Simulation summary

DFT-r2SCAN run on monoclinic Ta2NiAs (No. 11), +1% biaxial strain in the (100) plane finished: maximum first-shell bond length around tantalum = 3.140 Å, strain perpendicular to the (100) plane = -0.998 %
DFT-r2SCAN run on orthorhombic Ta3B4 (No. 71), +2.4% biaxial strain in the (001) plane finished: maximum first-shell bond length around tantalum = 2.510 Å, strain perpendicular to the (001) plane = -1.228 %
DFT-r2SCAN run on orthorhombic Ta9Cu (No. 65) finished: maximum first-shell bond length around tantalum = 3.352 Å
DFT-PBEsol run on monoclinic ordered InTa0.5Nb0.5O4 (No. 3), +1.2% biaxial strain in the (010) plane finished: maximum first-shell bond length around tantalum = 2.119 Å, strain perpendicular to the (010) plane = -1.230 %
DFT-r2SCAN run on triclinic CsGeTaS5 (No. 2), +1.2% biaxial strain in the (001) plane finished: maximum first-shell bond length around tantalum = 2.630 Å, strain perpendicular to the (001) plane = -0.903 %
r2SCAN+D3(BJ) run on 1T'-TaTe2 (C2/m), +3% biaxial strain in the (100) plane finished: maximum first-shell bond length around tantalum = 2.911 Å, strain perpendicular to the (100) plane = -2.805 %
DFT-HSE06 run on beta-TaNO (No. 14), at 20 GPa finished: maximum first-shell bond length around tantalum = 2.129 Å, ΔV/V_0 = -5.831 %
DFT-r2SCAN run on monoclinic tantalum diarsenide (TaAs2) (No. 12), +3% uniaxial strain along [010] finished: maximum first-shell bond length around tantalum = 3.525 Å, mean lateral strain ε_lat = -0.581 %
DFT-r2SCAN run on Ta12RhAuSb2 (Pmm2), +0.8% biaxial strain in the (001) plane finished: maximum first-shell bond length around tantalum = 3.253 Å, strain perpendicular to the (001) plane = -0.440 %
DFT-r2SCAN run on CrB-type tantalum monoboride finished: maximum first-shell bond length around tantalum = 2.562 Å
DFT-r2SCAN run on monoclinic TaVSi6C8 (No. 6), +3% uniaxial strain along [100] finished: maximum first-shell bond length around tantalum = 2.098 Å, mean lateral strain ε_lat = -0.490 %
DFT-r2SCAN run on Ta9Ir (C2/m), -2% uniaxial strain along [010] finished: maximum first-shell bond length around tantalum = 3.329 Å, mean lateral strain ε_lat = 0.761 %